{"compound": "amorphous SiO2 surface bearing 4.1 OH groups per nm²", "system": "reaction [C4H10O3P]* + Ru(dmbd)(CO)3 → [C4H10O3P]Ru(dmbd)(CO)2* + CO (Ru(dmbd)(CO)3 = tricarbonyl(2,3-dimethylbutadiene)ruthenium) at a full inhibitor layer of butylphosphonic acid (bound by BuPO3H2 + OH* → PC4H10O3* + H2O; 3.4 per nm²), less one molecule per cell,, A = 1.45 nm², P = 10 Pa", "method": "transition-state theory on ωB97M-V//r2SCAN+rVV10", "remark": "not checked against measurements; a higher saddle may lie on the way; an unconfirmed saddle; one patch of a glass that a learned potential made; the reference layer relaxed to a lower form; the slab has a lower form; with estimated vibrations", "Arrhenius activation energy of the reaction from the adsorbed state (250 °C) [eV]": 1.66, "log10 of the rate constant of the reaction from the adsorbed state in s⁻¹ (250 °C)": -2.3, "log10 of the reverse rate constant in s⁻¹ (250 °C)": 8.8, "log10 of the reaction probability per collision (250 °C)": -12.9}
{"compound": "a-Si3N4 surface bearing 4.3 NH2 groups and 4.3 NH groups per nm²", "system": "reaction N-H* + Mo(NtBu)2(NMe2)2 → N-Mo(NtBu)2(NMe2)* + HNMe2 (Mo(NtBu)2(NMe2)2 = bis(tert-butylimido)bis(dimethylamido)molybdenum) at a full inhibitor layer of butanal (bound by butanal → C4H8O*; 0.9 per nm²), A = 1.16 nm², P = 10 Pa", "method": "transition-state theory on optB88-vdW//r2SCAN+rVV10", "remark": "not checked against measurements; crowded by its periodic images; its edge-sharing tetrahedra may be unusually reactive; one patch of a glass that a learned potential made; the slab has a lower form; with estimated vibrations", "Arrhenius activation energy of the reaction from the adsorbed state (250 °C) [eV]": 0.83, "log10 of the rate constant of the reaction from the adsorbed state in s⁻¹ (250 °C)": 3.4}
{"compound": "bare TiN(100) slab", "system": "reaction [C5H7O2]* + Zr(NMe2)4 → NMe2* + [C5H7O2]Zr(NMe2)3* (Zr(NMe2)4 = tetrakis(dimethylamido)zirconium) at a full inhibitor layer of acetylacetone (enol) (bound by Hacac → C5H7O2* + ½ H2; 3.4 per nm²), A = 1.78 nm², P = 10 Pa", "method": "transition-state theory on rev-vdW-DF2//r2SCAN+rVV10", "remark": "not checked against measurements; from a constrained structure, not a true saddle; its electronic state is in doubt; with estimated vibrations", "Arrhenius activation energy of the reaction from the adsorbed state (250 °C) [eV]": 4.16, "log10 of the rate constant of the reaction from the adsorbed state in s⁻¹ (250 °C)": -32.6}
{"compound": "amorphous HfO2 with 6.7 OH per nm²", "system": "reaction [C2H5O]* + HfCl4 → Cl* + [C2H5O]HfCl3 at a full inhibitor layer of ethanol (bound by EtOH + OH* → C2H5O* + H2O; 5.9 per nm²), less one molecule per cell,, 1.19 nm² cell, gas at 10 Pa", "method": "transition-state theory on optB88-vdW//r2SCAN+rVV10", "remark": "not checked against measurements; from a constrained structure, not a true saddle; one patch of a glass that a learned potential made; the top may be a constrained point on the way into the layer; with estimated vibrations", "Arrhenius activation energy of the reaction from the adsorbed state (250 °C) [eV]": 0.21, "log10 of the rate constant of the reaction from the adsorbed state in s⁻¹ (250 °C)": 10.0, "log10 of the reaction probability per collision (250 °C)": -0.4}
{"compound": "clean W(110)", "system": "reaction HfCp(NMe2)3 → C11H22HfN3* + H* (by C-H scission; HfCp(NMe2)3 = (cyclopentadienyl)tris(dimethylamido)hafnium) at a full inhibitor layer of methanesulfonic acid (bound by MeSO3H → CH3SO3* + ½ H2; 6.1 per nm²), less one molecule per cell,, A = 1.48 nm², P = 10 Pa", "method": "transition-state theory on rev-vdW-DF2//r2SCAN+rVV10", "remark": "not checked against measurements; a lower path may exist; the inhibitors move aside, over an unknown barrier; with estimated vibrations", "Arrhenius activation energy of the reaction from the adsorbed state (250 °C) [eV]": 2.38, "log10 of the rate constant of the reaction from the adsorbed state in s⁻¹ (250 °C)": -14.8, "log10 of the reverse rate constant in s⁻¹ (250 °C)": 9.8, "log10 of the reaction probability per collision (250 °C)": -28.1}
{"compound": "amorphous Al2O3 surface bearing 7.2 OH groups per nm²", "system": "reaction O-H* + SiCl4 → O-SiCl3* + HCl, A = 1.11 nm², P = 10 Pa", "method": "transition-state theory on HSE06-D3(BJ)//r2SCAN+rVV10", "remark": "r2SCAN+rVV10 missed its lab check on sticking probabilities; a higher saddle may lie on the way; includes a surface proton's move; one patch of a glass that a learned potential made; other bonds change too; the slab has a lower form", "Arrhenius activation energy of the reaction from the adsorbed state (250 °C) [eV]": 0.18, "log10 of the rate constant of the reaction from the adsorbed state in s⁻¹ (250 °C)": 10.8}
{"compound": "clean Mo(110)", "system": "reaction Ru(tmm)(CO)3 → Ru(tmm)(CO)3* (between the inhibitors; Ru(tmm)(CO)3 = tricarbonyl(trimethylenemethane)ruthenium) at a full inhibitor layer of (dimethylamino)trimethylsilane (bound by SiMe3(NMe2) → SiC5H14N* + ½ H2; 2.0 per nm²), A = 1.54 nm², P = 10 Pa", "method": "transition-state theory on r2SCAN+rVV10", "remark": "not checked against measurements; from a constrained structure, not a true saddle; its electronic state is in doubt; the inhibitors move aside, over an unknown barrier; the top may be a constrained point on the way into the layer; with estimated vibrations", "Arrhenius activation energy of the reaction from the adsorbed state (250 °C) [eV]": 0.38, "log10 of the prefactor of the reaction from the adsorbed state in s⁻¹ (250 °C)": 11.6, "log10 of the rate constant of the reaction from the adsorbed state in s⁻¹ (250 °C)": 7.9}
{"compound": "clean Ru(0001)", "system": "reaction HfCl4 → HfCl3* + Cl* at a full inhibitor layer of butylamine (bound by BuNH2 → C4H10N* + ½ H2; 2.5 per nm²), less one molecule per cell,, A = 1.57 nm², P = 10 Pa", "method": "transition-state theory on rev-vdW-DF2//r2SCAN+rVV10", "remark": "not checked against measurements; with estimated vibrations", "Arrhenius activation energy of the reaction from the adsorbed state (250 °C) [eV]": 0.19, "log10 of the rate constant of the reaction from the adsorbed state in s⁻¹ (250 °C)": 11.3, "log10 of the reverse rate constant in s⁻¹ (250 °C)": 11.8, "log10 of the forward rate per site in s⁻¹, ignoring the reverse reaction (250 °C)": 4.1}